First-principles data

Crystal & Space group & Theory & Result & observed \\
\hline
PuSeBr & Pmmn & r2SCAN+rVV10 & hole density-of-states effective mass 17 m0; VB effective density of states at 300 K 1.8e+21 cm^-3; energy separation to the next valence band of the same spin 0.00 eV & - \\
BaCu3O4 & Cmmm & r2SCAN shifted to the HSE06 gap & RI at 589 nm (along a) 2.69; refractive index for 589 nm light polarised parallel to the b-axis 2.57; refractive index along the c axis at 589 nm 1.82 & - \\
monoclinic Ga2 Ir4 La3 & C2/m & DFT (r2SCAN) & elastic tensor component C$_{46}$ 2.0 GPa & - \\
rhombohedral H6 Hf1 K2 O6 & R-3 & r2SCAN+rVV10 & mean Bader charge on potassium atoms 0.86 e; mean Bader charge on hafnium atoms 2.79 e; mean Bader charge on oxygen atoms -1.37 e; mean Bader charge on hydrogen atoms 0.61 e & - \\
brookite titanium dioxide & Pbca & DFT (r2SCAN) & K$_0$ 216 GPa & TiO2 (rutile, P42/mnm): bulk modulus = 215.5 GPa (adiabatic, ultrasonic) \\
orthorhombic Au6 Ca5 La1 & Cmmm & DFT (r2SCAN) & wavelength at the reflectance minimum 490 nm; reflectance at the local minimum of the reflection spectrum 21 % & - \\
monoclinic C$_7$H$_6$N$_4$O$_2$ & P2$_1$/c & r2SCAN+rVV10 shifted to the HSE06 gap & static index of refraction (electronic only) 1.85; optical dielectric constant 3.41; refractive index at 589 nm 1.92; static electronic birefringence 0.322; optical anisotropy Δn (589 nm) 0.354; constringence 15 & - \\
ScMgIr2Ga2 & P-3m1 & DFT (r2SCAN) & density of electronic states at ε$_F$ 0.22 per eV per atom & - \\
LaYPtAu & Amm2 & DFT (r2SCAN) & La 5d electron count per atom (filled states) 2.3; centroid of the occupied La 5d PDOS (E$_F$ = 0) -2.67 eV; La 4f electron count per atom (filled states) 0.2; centroid of the occupied La 4f PDOS (E$_F$ = 0) -2.42 eV; Y 4d electron count per atom (filled states) 1.9; centroid of the occupied Y 4d PDOS (E$_F$ = 0) -2.35 eV & - \\
monoclinic Cs3 Sm2 Tb1 Te6 & C2/m & r2SCAN+rVV10 & m$_e$* along b 0.41 m0; conduction-band effective mass along a 0.41 m0; effective mass of electrons along the ab-plane normal 0.62 m0 & - \\
cubic Fe4 Ga1 Ti1 & F-43m & DFT (r2SCAN) & K$_0$ 149 GPa & - \\
monoclinic Al2 Ge1 Hg1 I8 & C2/m & r2SCAN+rVV10 & computed minimum direct band gap 2.01 eV; computed energy gap including spin-orbit interaction 1.87 eV & - \\